crystal, space group, functional, theoretical VBM–CBM gap [eV]
SrSc2Te4, P2/m, HSE, 1.0